First-principles data

Within r2SCAN meta-GGA, HgPbTe2 [No. 166] (at 3 GPa) is found to have a calculated E_g of 0.00 eV.